Calculated properties

Within GGA-PBEsol, the (101̄0) face of Hf₂Co₃Ge in #194 (8.6 Å thin film) is found to have a surface energy of 2.71 J/m2.
The (101̄0) face of YAgSn in #186 (12.1 Å thin film) was studied in SevenNet-0 (machine-learned potential), where its surface energy equals 1.11 J/m2.
Within PET-OMat-S+D3(BJ) (machine-learned potential), the (112̄0) face of Hf₂PtNiSi₂ in #160 (10.4 Å thin film) is found to have a surface energy of 2.52 J/m2.
The (112̄0) face of Cs₂PbF₆ in #164 (6.4 Å thin film) was studied in r²SCAN, where its surface energy equals 0.29 J/m2.
The (110) face of Li₂CaI₄ in #12 (4.3 Å thin film) was studied in LAK (remark: doubtful: it includes the strain energy of another functional's geometry), where its surface energy equals 0.22 J/m2.
Within r²SCAN+rVV10, the (001) face of RuIr in #51 (4.7 Å thin film) (remark: doubtful: it includes the strain energy of another functional's geometry) is found to have a surface energy of 3.08 J/m2.
Within HISS, the (100) face of Hf₄RuRh₃ in #139 (6.8 Å thin film) (remark: doubtful: it includes the strain energy of another functional's geometry) is found to have a surface energy of 1.88 J/m2.
The (010) surface of NaCa3Bi2H in Immm (9.4 Å film) was studied in GGA-PBEsol, where its surface energy equals 0.68 J/m2.
The (100) face of MgLa₂ in #63 (7.6 Å thin film) was studied in r²SCAN+D4, where its surface energy equals 0.88 J/m2.
Within HSE, the (001) face of In₄Bi in #12 (5.5 Å thin film) (remark: doubtful: it includes the strain energy of another functional's geometry) is found to have a surface energy of 0.32 J/m2.
Within LDA, the (001) face of SC16 gallium arsenide in #205 (10.4 Å thin film) (remark: doubtful: it includes the strain energy of another functional's geometry) is found to have a surface energy of 0.62 J/m2. In experiments on GaAs (F-43m), the surface energy is 0.76 J/m² ((110) face, fracture surface energy).
The (010) face of ScBiSe₃ in #11 (3.9 Å thin film) was studied in GGA-PBEsol, where its surface energy equals 0.39 J/m2.
Within SevenNet-0 (machine-learned potential), the (100) face of MoCoNi₂Si₅ in #44 (3.8 Å thin film) is found to have a surface energy of 1.38 J/m2.
The (001) face of CoPd₂Ni₅ in #71 (7.5 Å thin film) was studied in r²SCAN, where its surface energy equals 2.11 J/m2.
The (010) face of Ca₂Zn₃Ge in #26 (7.7 Å thin film) was studied in HSE (remark: doubtful: it includes the strain energy of another functional's geometry), where its surface energy equals 0.95 J/m2.
The (112̄0) face of copper chromium disulfide in #160 (6.9 Å thin film) was studied in GGA-PBEsol, where its surface energy equals 0.76 J/m2.
The (101̄0) face of MgAu₄Zn₂Al in #166 (6.5 Å thin film) was studied in r²SCAN, where its surface energy equals 0.97 J/m2.
Within GGA-PBEsol, the (110) face of MnFe₂F₈ in #121 (10.0 Å thin film) (remark: not the ground state) is found to have a surface energy of 0.31 J/m2.
The (0001) face of Rh₃Ga₂Al₂ in #166 (6.7 Å thin film) was studied in WC (remark: doubtful: it includes the strain energy of another functional's geometry), where its surface energy equals 1.31 J/m2.
The (001) face of La₈Al₂Ge in #12 (20.1 Å thin film) was studied in HSE (remark: doubtful: it includes the strain energy of another functional's geometry), where its surface energy equals 0.84 J/m2.
Within rMS-RPBEl, the (100) face of V₂WCr₃ in #65 (4.1 Å thin film) (remark: doubtful: it includes the strain energy of another functional's geometry) is found to have a surface energy of 3.26 J/m2.
Within rev-vdW-DF2, the (100) face of YNbSn in #129 (8.3 Å thin film) (remark: doubtful: it includes the strain energy of another functional's geometry) is found to have a surface energy of 1.52 J/m2.
The (112̄0) face of Ni₂In₂Bi in #156 (6.6 Å thin film) was studied in HSE (remark: doubtful: it includes the strain energy of another functional's geometry), where its surface energy equals 0.70 J/m2.
Within GGA-PBEsol, the (101̄0) face of D019 MoIr₃ (9.5 Å thin film) is found to have a surface energy of 3.21 J/m2.
The (010) face of Zr₂Ta₃Si₄ in #14 (6.8 Å thin film) was studied in r²SCAN+SOC (remark: doubtful: it includes the strain energy of another functional's geometry), where its surface energy equals 2.67 J/m2.
Within r²SCAN, the (100) face of SrGeV₂O₈ in #12 (4.2 Å thin film) is found to have a surface energy of 1.79 J/m2.
Within EAM (force field), the (001) face of Pd₂Au in #15 (9.2 Å thin film) is found to have a surface energy of 1.30 J/m2.
Within rev-vdW-DF2, the (100) face of HfWO₄ in #65 (13.5 Å thin film) (remark: doubtful: it includes the strain energy of another functional's geometry) is found to have a surface energy of 1.07 J/m2.
Within PET-OMAD-S (machine-learned potential), the (110) face of Mo₈Ru in #139 (6.6 Å thin film) is found to have a surface energy of 3.14 J/m2.
The (112̄0) face of KTlAu₂Te₂ in #164 (4.7 Å thin film) was studied in r²SCAN, where its surface energy equals 0.18 J/m2.
The (010) surface of PtNi2Ag3O6 in C2/m (9.0 Å film) was studied in r²SCAN, where its surface energy equals 1.01 J/m2.
Within GGA-PBEsol, the (100) face of FeIr₂Ni in #119 (5.5 Å thin film) is found to have a surface energy of 2.99 J/m2.